Computed values

| Formula | Symmetry | Theory | Remark | Result |
|---|---|---|---|---|
| orthorhombic AgKO4P | No. 33 | HSE06 | - | calculated direct gap Eg^dir 1.76 eV |
| La2CrO5 | Pnma | HSE06 | - | calculated direct gap Eg^dir 3.26 eV |
| CeErTe3 | Cmcm | HSE06 | 4f levels left out | calculated direct gap Eg^dir 1.11 eV |
| trigonal As2Rb2S6Zr | No. 147 | HSE06 | - | calculated direct gap Eg^dir 2.53 eV; calculated electronic band gap Eg with SOC included 2.49 eV |